Within r²SCAN, Ni2IrCu [Pmm2] is found to have a cell volume per atom of 11.8 Å3/atom.